According to transition-state theory on optB88-vdW//r2SCAN+rVV10, MoF6 adsorbed on a full inhibitor layer of trimethoxy(propyl)silane (bound by Si(nPr)(OMe)3 + H* → SiC5H13O2* + CH4O; 2.8 per nm²) on amorphous SiO2 film surface with an areal OH density of 4.1/nm² (simulation cell cross-section 1.45 nm²) (remark: not checked against measurements; one patch of a glass that a learned potential made; the slab has a lower form; with estimated vibrations) has a log10 of the rate constant of molecular desorption in s⁻¹ (250 °C) of 13.0.